Calculated properties

BaHgF4 [C2/c] by r2SCAN -> 5p orbital population per Ba atom (occupied states) 5.9, DOS-weighted average of E − E$_{VBM}$ over occupied Ba 5p states -9.17 eV, 5d orbital population per Hg atom (occupied states) 9.9, DOS-weighted average of E − E$_{VBM}$ over occupied Hg 5d states -3.87 eV, 2p orbital population per F atom (occupied states) 5.8, DOS-weighted average of E − E$_{VBM}$ over occupied F 2p states -2.04 eV
ScSAt [Pmmn, no. 59] by r2SCAN+rVV10 -> 3d orbital population per Sc atom (occupied states) 1.6, 3p orbital population per S atom (occupied states) 4.8, DOS-weighted average of E − E$_{VBM}$ over occupied S 3p states -2.99 eV, 6p orbital population per At atom (occupied states) 5.3, DOS-weighted average of E − E$_{VBM}$ over occupied At 6p states -1.71 eV